Calculated properties

Ce(C₂H₃O₂)₂(H₂O)₆⁺ (aq), capped square antiprismatic, doublet, ligand bound by 3 carboxyl O; ligand, in any protonation state: acetate by ωB97M-V/SMD//B3LYP-D4 with no outer waters → minimum Wiberg bond order between Ce and a carboxyl O of the ligand 0.30, highest Wiberg bond index for coordination of the ligand's carboxyl oxygen to cerium 0.37, lowest Ce–O(H2O) WBI 0.26, maximum Ce–OH₂ Wiberg bond index 0.29
[Ce(C₂H₅NO₂)(OH)(H₂O)₅]3+ (solvent: water), distorted dodecahedral, singlet, ligand bound by 2 carboxyl O, protonated at amine N; ligand, in any protonation state: glycinate by ωB97M-V/SMD//B3LYP-D4 with no outer waters → minimum Wiberg bond order between Ce and a carboxyl O of the ligand 0.40, highest Wiberg bond index for coordination of the ligand's carboxyl oxygen to cerium 0.44, Ce-OH bond order (Wiberg) 1.39, lowest Ce–O(H2O) WBI 0.37, maximum Ce–OH₂ Wiberg bond index 0.40